{"formula": "*MoO2I2 → *MoOI2 + *O over Mo(321)", "xc": "harmonic transition-state theory on rev-vdW-DF2", "remark": "this method missed its lab check on barriers; a bond is so stretched that an adsorbate may be little more than its pieces; it probably has a faster way to split; further bonds break past the saddle", "log10 kb (s⁻¹ per site, unit coverages) at 300 °C": 4.6}
{"formula": "reaction TiCpCl* → TiCl* + (Cp)* on Si-terminated C54-TiSi2(111)", "xc": "harmonic transition-state theory on RPBE//rev-vdW-DF2", "remark": "the surface itself rearranges; the saddle is mainly another motion than the bond's breaking", "log10 kb (s⁻¹ per site, unit coverages) at 300 °C": 6.8}
{"formula": "the reaction Ru(cyclo[CCHCHCHCH])(C2H5)(CO)2* → Ru(C2H5)(CO)2* + cyclo[CCHCHCHCH]* on Ru(0001)", "xc": "harmonic transition-state theory on r²SCAN+rVV10//rev-vdW-DF2", "remark": "the same calculation in rev-vdW-DF2 missed its lab check on barriers", "log10 kb (s⁻¹ per site, unit coverages) at 300 °C": 7.6}
{"formula": "reaction Si3H8* → SiH3SiH2* + SiH3* on Si-terminated tetragonal MoSi2(112) precovered with 16.9 Si per nm²", "case": "surface cell area 1.24 nm²", "xc": "harmonic transition-state theory on RPBE//rev-vdW-DF2", "remark": "the surface itself rearranges; the layer rearranges into a lower form than its reference; the layer has a lower arrangement that the search missed; counts from the reactant's rearranged layer", "log10 kb (s⁻¹ per site, unit coverages) at 300 °C": -8.4}
{"formula": "CH2NH2* decomposition to CH2NH* + H* over Mo/N-terminated β-Mo2N(001)", "xc": "harmonic transition-state theory on rev-vdW-DF2", "remark": "this method missed its lab check on barriers", "log10 kb (s⁻¹ per site, unit coverages) at 300 °C": -1.0}